Computed values

As3 Ga1 In4 P2 in #119 by r2SCAN (remark: without LO-TO splitting) => highest Γ-point phonon frequency 325 cm⁻¹